Simulation summary

Q: What does RPBE//rev-vdW-DF2 give for N2H4 on Mo(321) precovered with 1.2 ethylbenzene molecules per nm² (1.67 nm² cell, PhEt: ethylbenzene) (remark: the same calculation in rev-vdW-DF2 missed its lab check on clean surfaces; the clean surface's cell may differ in width)?
A: The ΔE_ads relative to the clean surface (positive = weaker adsorption) is 0.33 eV.

Task: estimate the rev-vdW-DF2 result for NH3* on Ir(211) at an acac precoverage of 1.6 nm⁻² (1.82 nm² cell, acac: acetylacetonate) (remark: this method missed its lab check on clean surfaces; the layer rearranges into a lower form than its reference; the search may have missed a lower arrangement of the layer; the clean surface's cell may differ in width).
Answer: ΔE_ads relative to the clean surface (positive = weaker adsorption) 0.01 eV